The reaction Si-H + HBr → Si-Br + H2 of one molecule with one Si-H bond in Si52N56H16 model of Si-rich a-SiN:H with 13% hydrogen content (at one 1.5 Å bond picked for a low transition state and for a low product, with the attacked Si bonded to 1 H, 2 N and 1 Si, and the leaving H to 1 Si) was studied in PBE0-D3(BJ) on r²SCAN+rVV10 geometries (remark: not checked against measurements; the glass is a bond-switching model), where its energy of the molecular precursor state relative to the gas-phase molecule plus the empty glass equals -0.40 eV. The reaction Ge-Ge + H2O → Ge-OH + H-Ge of one molecule with one Ge-Ge bond in amorphous GeSe (at one 2.5 Å bond picked as typical, with the attacked Ge bonded to 2 Se and 2 Ge, and the leaving Ge to 2 Se and 2 Ge at angles of 92°, 99° and 144° to the bond) was studied in r²SCAN+rVV10 (remark: not checked against measurements; a learned potential made the glass), where its energy of the molecular precursor state relative to the gas-phase molecule plus the empty glass equals -0.54 eV. Within PBE0-D3(BJ) on r²SCAN+rVV10 geometries, the reaction Si-OH + H2S → Si-SH + H2O of one molecule with one Si-OH bond in amorphous SiO2 containing one OH for every six silicon atoms (simulated as Si36O75H6) (local environment of one typical 1.62 Å bond: 4 O around the attacked Si, 1 H and 1 Si on the leaving O, whose remaining bond makes 114° with that bond) (remark: not checked against measurements; the glass is a bond-switching model) is found to have an energy of the molecular precursor state relative to the gas-phase molecule plus the empty glass of -0.50 eV. Within PBE0-D3(BJ) on r²SCAN+rVV10 geometries, the reaction W-O + HCl → W-Cl + H-O of one molecule with one W-O bond in amorphous WO3 (at one 1.81 Å bond picked as typical, with the attacked W bonded to 4 O, and the leaving O to 2 W at an angle of 124° to the bond) (remark: not checked against measurements; a learned potential made the glass; its cells are open ones, with large voids; the search is unsure in glasses with a metal) is found to have an energy of the molecular precursor state relative to the gas-phase molecule plus the empty glass of -0.54 eV.